Simulation summary

- (110) face of tungsten with a half monolayer of atomic oxygen adsorbed in threefold hollow positions (2×1 periodicity), reaction [C6H6N]* + Hf(NMe2)4 → NMe2* + [C6H6N]Hf(NMe2)3 (Hf(NMe2)4 = tetrakis(dimethylamido)hafnium) at a full inhibitor layer of aniline (bound by aniline → C6H6N* + ½ H2; 3.5 per nm²), less one molecule per cell,, surface cell area 1.70 nm²: r²SCAN+rVV10 (remark: not checked against measurements; from a constrained structure, not a true saddle) E<sub>TS</sub> − E(separated reactants) 0.80 eV, activation energy E<sub>a</sub> referenced to the adsorbed state 1.94 eV
- clean Cu(111), reaction Cu-[C4H11Si]* + HfCl4 → Cu-HfCl3* + [C4H11Si]Cl at a full inhibitor layer of butylsilane (bound by SiH3(nBu) → SiC4H11* + ½ H2; 6.1 per nm²), surface cell area 1.48 nm²: rev-vdW-DF2//r²SCAN+rVV10 (remark: not checked against measurements; a surface atom is drawn up, over an unknown barrier; from a constrained structure, not a true saddle) E<sub>TS</sub> − E(separated reactants) 6.53 eV, activation energy E<sub>a</sub> referenced to the adsorbed state 6.83 eV
- OH-terminated amorphous HfO<sub>2</sub> (6.7 OH nm⁻²), reaction [C6H5N]H* + ZrCp(NMe2)3 → [C6H5N]Zr(C5H5)(NMe2)2* + HNMe2 (ZrCp(NMe2)3 = (cyclopentadienyl)tris(dimethylamido)zirconium) at a full inhibitor layer of aniline (bound by aniline + OH* → C6H6N* + H2O; 4.2 per nm²), surface cell area 1.19 nm²: HSE06-D3(BJ)//r²SCAN+rVV10 (remark: not checked against measurements; from a constrained structure, not a true saddle; one patch of a glass that a learned potential made) E<sub>TS</sub> − E(separated reactants) 2.89 eV, activation energy E<sub>a</sub> referenced to the adsorbed state 3.68 eV
- O-precovered Ru(0001) (θ = 0.25 ML, hcp hollows, 2×2 structure), reaction Ru(tmm)(CO)3 → C7H5O3Ru* + H* (by C-H scission, on the surface's metal atoms; Ru(tmm)(CO)3 = tricarbonyl(trimethylenemethane)ruthenium) at a full inhibitor layer of (dimethylamino)trimethylsilane (bound by SiMe3(NMe2) → SiC3H9* + C2H6N*; 1.1 per nm²), surface cell area 1.76 nm²: rev-vdW-DF2//r²SCAN+rVV10 (remark: not checked against measurements; the inhibitors move aside, over an unknown barrier) E<sub>TS</sub> − E(separated reactants) -0.87 eV, activation energy E<sub>a</sub> referenced to the adsorbed state 0.66 eV, ΔE‡ shift of the TS level by the inhibitor (inhibited − uninhibited, best site on each) 0.76 eV